First-principles data

Compound  Symmetry  System  Method  Conduction band minimum below the vacuum level [eV]  lab value
thortveitite-type In2Ge2O7  C2/m  (110) surface, 10.6 Å film  optB88-vdW  6.28  -
platinum disulfide (PtS2)  -  sheet  GGA-PBE  4.58  -
rhombohedral aluminum carbide (11-20) surface  R-3m  d_slab = 5.0 Å  HSE06+D3(BJ)  4.17  -
trigonal copper indium diselenide (CuInSe2)  P3m1  (11-20)-oriented surface, d_slab = 6.1 Å  GGA-PBE  4.37  CuInSe2 (chalcopyrite, I-42d): electron affinity = 4.48 eV